SrCdO2 (space group Pnma), on the lattice of SrZnO2; r2SCAN+D3(BJ)-ATM (remark: without LO-TO splitting); highest zone-center phonon: 619 cm⁻¹
GaNiHf2 (space group P4/mmm, tetragonal); DFT (r2SCAN); formation energy: -0.38 eV per atom
CoAgS2 (space group C2/m, monoclinic); PET-OMat-S+D3(BJ) (machine-learned potential); shear modulus (Hill average): 29.94 GPa; Young's modulus (Hill average): 81.71 GPa; highest zone-centre vibration of the computed cell: 404.0 cm⁻¹; Poisson's ratio (Hill average): 0.365
Na2ZnSnS4 (space group I-42m); DFT (r2SCAN); hole mass (harmonic mean over directions): 1.581 m_e; highest zone-centre vibration of the computed cell: 343.8 cm⁻¹